DFT results

r2SCAN shifted to the HSE06 gap gives β-potassium hexafluoroaluminate an onset of direct absorption at 1 per μm of 9.37 eV, a calculated onset above band gap of 0.45 eV, an onset of direct absorption at 10 per μm of 9.93 eV, a direct absorption at 589 nm of 0.00 per μm and an efficiency of an ideal solar cell 0.5 μm thick by direct absorption of 0.0 %.

r2SCAN+rVV10 predicts that C6H10Cl4CuN8 in #14 has an other spins edge below the valence band top of 0.38 eV and an other spins edge above the conduction band bottom of 2.15 eV.